HfSnO4 (No. 65) by CHGNet 0.3.0+D3(BJ) (machine-learned potential) (remark: without LO-TO splitting) -> highest phonon wavenumber at q = 0 (without LO–TO splitting) 709 cm-1
CoBC12P (No. 46) by DFT (PBE) -> lattice parameter a 5.843 Å, b 8.567 Å, unit-cell edge length c 9.027 Å
marcasite-type OsP2 (No. 58), ε_[010] = +1.6%, uniaxial by r2SCAN meta-GGA (remark: doubtful) -> average high-frequency dielectric constant 16.16, isotropically averaged refractive index n(λ → ∞) 4.020
AlTaO4 (No. 65) by DFT (PBE) -> calculated direct gap E_g,dir 1.859 eV
Pb2HfTiO6 (No. 160) by MACE-MPA-0 (machine-learned potential) -> total energy with respect to the Pmm2 structure 4.52 meV/atom
alpha-quartz SiO2 (P3221), at 10 GPa by DFT (PBE) -> effective mass of electrons 0.47 m_e; vs lab value: SiO2 (amorphous): electron mass = 0.5 m_e (film, tunnelling effective mass, thermally grown thin oxide, Fowler-Nordheim tunnelling)
CdHgSe2 (No. 160), (0001) biaxial strain, ε_∥ = -3%, ε_⊥ = 0 by PBE+D3(BJ) -> strain energy 20.36 meV/atom, mean in-plane stress σ_∥ (positive = tensile) -3.822 GPa
PdNi2 (No. 71), under biaxial strain of +2% in the (010) plane by DFT (PBEsol) -> DOS within ~0.2 eV of E_F 1.651 states/eV per atom, near-E_F spin polarization -80.70 %, highest spin moment of any atom 0.708 μB, strain energy 5.039 meV/atom, mean in-plane stress σ_∥ (positive = tensile) 3.148 GPa
PtLiSb3 (No. 107), keeping the PtZnSb3 lattice by PBE+D3(BJ) (remark: doubtful) -> mean nearest-neighbour distance 2.795 Å
SbVN2Cl2, two-dimensional (2D) nanosheet, -1.6% in-plane biaxial strain by DFT (PBEsol) (remark: doubtful) -> average in-plane stress (tensile positive) -1.969 N/m
CuZr (Cmcm), +2% uniaxial strain along [001] by MEAM (force field) (remark: doubtful: it relaxed to a cell whose proportions differ from the given one's by over 8%) -> volume per atom 18 Å^3/atom
BiInP2 (No. 8) by DFT (PBEsol) -> lattice parameter a 15.23 Å, b 4.043 Å, unit-cell edge length c 9.714 Å, mass density 6.436 g/cm3, mean nearest-neighbour distance 2.603 Å, lattice angle β of the conventional cell 93.24 deg
ScGa3Al4N8 (No. 6) by DFT (PBEsol) -> E_form -1.2 eV per atom
Li2ZnVF7 (No. 74) by PBE+U -> volume per atom 12 Å^3/atom
TaNbSi2 (No. 166) by SevenNet-0 (machine-learned potential) -> volume per atom 17 Å^3/atom
monoclinic K2SnBr6 by DFT (PBE) -> total energy with respect to the P4/mnc structure -8.24 meV/atom
B2 AlRu by DFT (PBE) -> DOS within ~0.2 eV of E_F 0.821 states/eV per atom, ⟨v_F⟩ 5.394 10⁵ m/s
Zn2SSe (No. 156), ε_[11-20] = +1.5%, uniaxial by DFT (PBEsol) -> effective mass of electrons 0.13 m_e
SnSi3O8 (No. 71) by rigid-ion Morse (force field) -> lowest Γ-point phonon frequency excluding acoustic modes (imaginary reported as negative) -207.2 cm-1
InGaPAs (No. 6) by r2SCAN meta-GGA -> calculated direct gap E_g,dir 0.750 eV
NaLi2F3 (No. 71), under an applied pressure of 3 GPa by DFT (PBEsol) -> volume per atom 9 Å^3/atom
CrTaS4 (No. 65), keeping the CrTaSe4 lattice by DFT (PBE) -> net magnetization 0.5 μB/atom
L10 FePd, under an applied pressure of 7.5 GPa by PET-OMat-S (machine-learned potential) (remark: without LO-TO splitting) -> highest phonon wavenumber at q = 0 (without LO–TO splitting) 266 cm-1
In2GaAl3P6 (No. 8) by DFT (PBE) -> hole conductivity effective mass (directional harmonic mean) 0.326 m_e
VFeP2S6 (C2), at 4 GPa by HSE06 hybrid DFT -> net magnetization 0.1 μB/atom
ZnTe (P63/mmc) by DFT (PBEsol) -> mass density 7.018 g/cm3, mean nearest-neighbour distance 2.837 Å, lattice parameter a 3.996 Å, unit-cell edge length c 6.604 Å, Zn-site bond length averaged over the 8 nearest neighbours 2.953 Å; vs lab value: ZnTe (F-43m): density = 5.54 g/cm³ (286 K)
Ga5InP6 (No. 156) by r2SCAN+D3(BJ) (remark: doubtful: it includes the strain energy of another functional's geometry) -> E_form -0.5 eV per atom
Cu3Te2Se (No. 187) by SevenNet-l3i5 (machine-learned potential) (remark: without LO-TO splitting) -> highest phonon wavenumber at q = 0 (without LO–TO splitting) 219 cm-1
CdCl2 (R-3m), +2% biaxial strain in the (0001) plane by r2SCAN+D3(BJ)-ATM -> lowest Γ-point phonon frequency excluding acoustic modes (imaginary reported as negative) 133.7 cm-1, average high-frequency dielectric constant 3.231, isotropically averaged refractive index n(λ → ∞) 1.797, optical birefringence (extraordinary minus ordinary) -0.164; vs lab value: unstrained CdCl2 (R-3m): refractive index = 1.714 (at 589 nm, least principal value)
NaAgSn (No. 194) by SevenNet-0 (machine-learned potential) -> E_form -0.2 eV per atom
GaB2N2P (Cm), at 5 GPa by rev-vdW-DF2 -> longest Ga bond length in the first coordination shell 1.835 Å, ΔV/V_0 -9.257 %
Ru4GeSi3 (R3), -1.2% uniaxial strain along [0001] by r2SCAN meta-GGA -> strain energy 2.129 meV/atom, uniaxial stress (tension positive) -4.176 GPa